Crystal; Space group; System; measured; Theory; Remark; Enthalpy of formation [eV/atom]
HfNiAuAl; P-3m1; -; -; r²SCAN-L; doubtful: it includes the strain energy of another functional's geometry; -0.55
BaSrCu2Ge4 (barium strontium copper germanide); #38; 1/1 superlattice; -; DFT-PBEsol; -; -0.45
B19 WIr; Pmma; -; -; DFT-PBEsol; -; -0.31
TiCdMg2; P4/mmm; -; -; DFT-PBEsol; -; 0.04
Cu4InSb (copper indium antimonide); #216; -; -; WC; doubtful: it includes the strain energy of another functional's geometry; 0.05
Ti6NiPt intermetallic; #200; 1/1 superlattice; -; DFT-HSE06; doubtful: it includes the strain energy of another functional's geometry; -0.40
BaAu2AlGa intermetallic; #11; 2/2 superlattice; -; DFT-r2SCAN; -; -0.65
LuScMn2Ru2Si2Ge2; P2; 2 + 2 superlattice; -; DFT-r2SCAN; -; -0.68
NiPdAl intermetallic; #127; 1/1 superlattice; -; MACE-MPA-0 (machine-learned potential); -; -0.41
GaInSeS; #156; -; -; rev-vdW-DF2; -; -0.57
TaW2 intermetallic; #227; -; -; DFT-r2SCAN; -; 0.07
Ti2CuZn3 intermetallic; #166; -; -; DFT-r2SCAN; -; -0.26
MgMnSe2 (magnesium manganese selenide); #123; 3/3 superlattice; -; PET-OMat-S (machine-learned potential); not the ground state; -0.80
rock-salt SnTe; Fm-3m; -; formation enthalpy = -61.2 kJ/mol (NaCl structure (B1), 298 K); DFT-r2SCAN; -; -0.26
Rb2Zn2AsP; P-3m1; 2 + 2 superlattice; -; PET-MAD-S 1.6+D3(BJ) (machine-learned potential); -; -0.57
osmium dinitride; #58; -; -; DFT-HSE06; -; 0.56